Computed values

1. interstitial hydrogen in amorphous indium tungsten oxide (In:W = 14:1), q = -1, O–H group with O–In = 2.23, 2.38, 2.55 Å and H···O = 2.04 Å to the next O: r²SCAN (remark: a learned potential made the glass; this method's wavenumbers just missed their lab check) harmonic O-H stretch wavenumber 3632 cm-1, O-H bond length 0.972 Å, Bader charge of H 0.58 e
2. interstitial hydrogen in amorphous indium zinc oxide (In:Zn = 5:1), q = -1, O–H group with O–In = 2.18, 2.42, 2.46 Å and H···O = 1.86 Å to the next O: r²SCAN (remark: a learned potential made the glass; this method's wavenumbers just missed their lab check) harmonic O-H stretch wavenumber 3506 cm-1, O-H bond length 0.976 Å, Bader charge of H 0.57 e
3. interstitial H in non-crystalline InGaZnO₄, charge: -1, geometry: hydroxyl, O–Zn: 1.93 Å, O–Ga: 1.96 Å, H to next O: 1.58 Å: r²SCAN (remark: a learned potential made the glass; this method's wavenumbers just missed their lab check) harmonic O-H stretch wavenumber 3108 cm-1, O-H bond length 0.992 Å, Bader charge of H 0.61 e
4. interstitial H in amorphous Ga-Zn oxide (Ga:Zn = 1:5), charge +1, as a hydroxyl whose O is bonded to Zn at 1.94 Å, Zn at 2.08 Å, Zn at 2.12 Å, with the next O 2.48 Å from H: r²SCAN (remark: a learned potential made the glass; this method's wavenumbers just missed their lab check) harmonic O-H stretch wavenumber 3706 cm-1, O-H bond length 0.967 Å, Bader charge of H 0.57 e
5. interstitial H in non-crystalline In₂O₃, q = +1, O–H group with O–In = 2.23, 2.31, 2.38 Å and H···O = 1.92 Å to the next O: r²SCAN (remark: a learned potential made the glass; this method's wavenumbers just missed their lab check) harmonic O-H stretch wavenumber 3410 cm-1, O-H bond length 0.980 Å, Bader charge of H 0.58 e
6. interstitial H in amorphous In-Zn oxide (In:Zn = 1:3), charge +1, as a hydroxyl whose O is bonded to Zn at 1.94 Å, In at 2.06 Å, with the next O 1.66 Å from H: r²SCAN (remark: a learned potential made the glass; this method's wavenumbers just missed their lab check) harmonic O-H stretch wavenumber 3018 cm-1, O-H bond length 0.999 Å, Bader charge of H 0.62 e
7. interstitial H in amorphous In-Ga-Zn oxide (In:Ga:Zn = 10:1:1), charge +1, as a hydroxyl whose O is bonded to In at 2.14 Å, In at 2.25 Å, In at 2.30 Å, with the next O 1.79 Å from H: r²SCAN (remark: a learned potential made the glass; this method's wavenumbers just missed their lab check) harmonic O-H stretch wavenumber 3298 cm-1, O-H bond length 0.989 Å, Bader charge of H 0.62 e
8. hydrogen interstitial defect in amorphous In-Ga-Zn oxide of metal composition In:Ga:Zn = 4:2:3, charge -1, H bonded to an O whose neighbours are Zn at 1.99 Å, Zn at 2.06 Å, In at 2.30 Å, next O at 2.12 Å from the H: r²SCAN (remark: a learned potential made the glass; this method's wavenumbers just missed their lab check) harmonic O-H stretch wavenumber 3538 cm-1, O-H bond length 0.976 Å, Bader charge of H 0.61 e
9. hydrogen interstitial defect in amorphous In-Ga-Zn oxide of metal composition In:Ga:Zn = 2:1:3, q = -1, O–H group with O–Zn = 2.03, 2.10, 2.10 Å and H···O = 1.61 Å to the next O: r²SCAN (remark: a learned potential made the glass; this method's wavenumbers just missed their lab check) harmonic O-H stretch wavenumber 2812 cm-1, O-H bond length 1.010 Å, Bader charge of H 0.63 e
10. interstitial hydrogen in amorphous gallium zinc oxide (Ga:Zn = 1:1), q = +1, O–H group with O–Zn = 1.92, 2.11, 2.21 Å and H···O = 2.14 Å to the next O: r²SCAN (remark: a learned potential made the glass; this method's wavenumbers just missed their lab check) harmonic O-H stretch wavenumber 3548 cm-1, O-H bond length 0.976 Å, Bader charge of H 0.58 e
11. interstitial H in amorphous In-Ga oxide (In:Ga = 3:1), charge +1, as a hydroxyl whose O is bonded to Ga at 2.08 Å, In at 2.14 Å, Ga at 2.16 Å, with the next O 1.87 Å from H: r²SCAN (remark: a learned potential made the glass; this method's wavenumbers just missed their lab check) harmonic O-H stretch wavenumber 3218 cm-1, O-H bond length 0.992 Å, Bader charge of H 0.62 e
12. interstitial hydrogen in amorphous indium gallium oxide (In:Ga = 2:1), charge: +1, geometry: hydroxyl, O–Ga: 1.89 Å, O–In: 2.21 Å, H to next O: 1.82 Å: r²SCAN (remark: a learned potential made the glass; this method's wavenumbers just missed their lab check) harmonic O-H stretch wavenumber 3385 cm-1, O-H bond length 0.981 Å, Bader charge of H 0.62 e
13. interstitial H in amorphous Ga-Zn oxide (Ga:Zn = 1:2), charge -1, as a hydroxyl whose O is bonded to Zn at 2.02 Å, Zn at 2.04 Å, Zn at 2.38 Å, with the next O 2.46 Å from H: r²SCAN (remark: a learned potential made the glass; this method's wavenumbers just missed their lab check) harmonic O-H stretch wavenumber 3733 cm-1, O-H bond length 0.967 Å, Bader charge of H 0.57 e
14. interstitial hydrogen in amorphous indium zinc oxide (In:Zn = 1:2), charge +1, H bonded to an O whose neighbours are Zn at 1.98 Å, Zn at 2.17 Å, In at 2.21 Å, next O at 1.62 Å from the H: r²SCAN (remark: a learned potential made the glass; this method's wavenumbers just missed their lab check) harmonic O-H stretch wavenumber 3006 cm-1, O-H bond length 0.999 Å, Bader charge of H 0.61 e
15. interstitial H in amorphous Ga-Zn oxide (Ga:Zn = 2:1), charge -1, as a hydroxyl whose O is bonded to Ga at 1.89 Å, Zn at 2.09 Å, Zn at 2.45 Å, with the next O 1.65 Å from H: r²SCAN (remark: a learned potential made the glass; this method's wavenumbers just missed their lab check) harmonic O-H stretch wavenumber 3177 cm-1, O-H bond length 0.990 Å, Bader charge of H 0.59 e
16. interstitial H in amorphous In-Ga-Zn oxide (In:Ga:Zn = 2:3:1), charge +1, as a hydroxyl whose O is bonded to Ga at 1.95 Å, In at 2.14 Å, with the next O 2.72 Å from H: r²SCAN (remark: a learned potential made the glass; this method's wavenumbers just missed their lab check) harmonic O-H stretch wavenumber 3833 cm-1, O-H bond length 0.961 Å, Bader charge of H 0.60 e